Calculated properties

formula	space group	case	lab value	functional	remark	result
LaY10AcN12	P4mm	-	-	r2SCAN	-	density 6.31 g/cm^3; energy relative to the most stable decomposition products 39 meV atom⁻¹; cohesion energy 6.25 eV per atom
Rb3BiO3	P213	-	-	DD-r2SCANH with spin-orbit coupling	-	DD-r2SCANH minimum direct gap minus fundamental gap 0.00 eV
monoclinic Mo₂FeCuO₈	C2/c	-	-	HSE06	-	theoretical minimum direct energy gap 1.53 eV; density 4.23 g/cm^3
Nb2TeSe3I4	P-1	-	-	r2SCAN+rVV10	-	magnetization M 0.00 μ_B/atom
forsterite (Mg2SiO4)	Pnma	-	band gap = 8.7 eV (forsterite, 300 K, normal-incidence specular reflectance)	G0W0@r2SCAN	-	quasi-particle gap from single-shot GW 8.50 eV
monoclinic Ba₃C₁₁O₂	C2/m	-	-	r2SCAN	the magnetic order is undecided	magnetization M 0.02 μ_B/atom
(001) orthorhombic Al₂BiLaO₆ surface	Cmc2₁	-	-	r2SCAN	may be polar	E_surf 1.19 J/m^2
orthorhombic CsAgF₄ (cesium tetrafluoroargentate(III))	Cmc2₁	-	-	r2SCAN	-	formation energy per atom -1.91 eV per atom
(001) orthorhombic HfSc₂Ge₃ surface	Cmcm	-	-	r2SCAN	-	E_surf 1.18 J/m^2
Cu5O6	C2/m	-	-	r2SCAN+U+rVV10	-	average volume per atom 10.5 Å³/atom
monoclinic FePd (iron palladium)	C2/m	(001)-oriented surface, slab: large	-	RPBE	-	RPBE ΔE_ads(*O) 1.05 eV
orthorhombic MnBrCl	Pmmn	-	-	r2SCAN+rVV10	-	density 3.42 g/cm^3; energy relative to the most stable decomposition products 76 meV atom⁻¹; cohesion energy 3.45 eV per atom
PdRuIr2Te8	P-1	-	-	r2SCAN+rVV10	-	density 9.73 g/cm^3; energy relative to the most stable decomposition products 49 meV atom⁻¹; cohesion energy 4.18 eV per atom; total density of states (TDOS) at E_F 0.60 per eV per atom
(001) tetragonal Ni₂LiH₃ surface	I4/mmm	-	-	r2SCAN	on the NiH side of (001), next to Ni	r2SCAN H₂(g) dissociative chemisorption barrier 0.14 eV; r2SCAN activation energy for dissociation of adsorbed H₂ 0.32 eV; TS energy for H₂ bond scission calculated with the r2SCAN meta-GGA 0.14 eV; r²SCAN co-adsorption energy of adjacent H₂ fragments -0.27 eV
trigonal B₆AsP₅	P31m	-	-	r2SCAN	-	average volume per atom 12.0 Å³/atom
(211) cubic AgNb₃ surface	Pm3̄n	-	-	the study of adsorption in HSE06 (starting from r2SCAN's structures)	-	DFT-HSE06 adsorption energy of atomic oxygen -2.86 eV
orthorhombic SnPtCa	Pnma	interstitial H atom (Hᵢ)	-	r2SCAN	-	binding energy (BE) of one additional H atom 0.15 eV; ΔV on adding one H atom 1.9 Å³; H-induced change in net cell magnetic moment (one atom added) 0.00 Bohr magnetons
trigonal Hf₄La₃RbSb₂Te₂O₂₄	P3̄	-	-	r2SCAN	-	⟨γ⟩_Wulff 0.63 J/m^2; fraction of the Wulff shape covered by the predominant {hkl} family 66 %; flatness of the equilibrium crystal shape 3.57; elongation of the Wulff shape 1; formation energy at a particle size of 5 nm -2.604 eV per atom
Co6Pt2Si	Cmcm	-	-	r2SCAN	-	average volume per atom 12.0 Å³/atom
trigonal In₄GeTe₄	P3̄m1	-	-	r2SCAN+rVV10	-	magnetization M 0.00 μ_B/atom
t-lanthanum vanadate	-	neutral O vacancy (Vac_O)	-	PBE0	-	change in total supercell magnetisation on introducing a vacancy 0.00 Bohr magnetons
Li8PbHg4Sn3Te16	P-4m2	no spin	-	r2SCAN+rVV10	-	average volume per atom 32.4 Å³/atom
monoclinic ordered GeSe₀.₈S₀.₂	C2/m	-	-	HSEsol	-	magnetization M 0.00 μ_B/atom
Nb13Co11Ge12	Pm	-	-	r2SCAN	-	shear modulus 91 GPa; Young's modulus E 235 GPa